Computed values

monoclinic Sn₃Pd₇ (#12), under biaxial strain of +3% in the (001) plane by HSE03 → average DOS within approximately ±0.2 eV of the Fermi level 0.329 states/eV per atom, energy relative to the unstrained structure 15.46 meV atom⁻¹, half-trace of the in-plane stress tensor (compression negative) 4.467 GPa
hexagonal AlRhMg₂ (#194) by HSE06 (remark: without LO-TO splitting) → ω_max(Γ) 344 cm⁻¹
tetragonal Pd₉Ni₇ (#139) by HSE06 (remark: doubtful: a reported test of magnetic order or of stability may not show what is said of it) → magnetization M 0.15 μB per atom
Ti2VRuN4 (P-6m2) by MS-PBEl → ΔEf -0.71 eV atom⁻¹
monoclinic BaBiO3 (C2/m) by BLYP → average DOS within approximately ±0.2 eV of the Fermi level 0.144 states/eV per atom
tetragonal Al₄GaN₅ (#82), uniaxial ε_[110] = +3%, ε⊥ = 0 by PBEsol+D3(BJ) → theoretical lowest direct bandgap 3.453 eV
rhombohedral V₂Se₃Te (#160) by r2SCAN+rVV10 → ΔEf -0.73 eV atom⁻¹
monoclinic Ga₂AlIn₅PAs₇ (#6), under biaxial strain of -3% in the (100) plane by GW (G0W0@HSE06) → theoretical E_gap 0.92 eV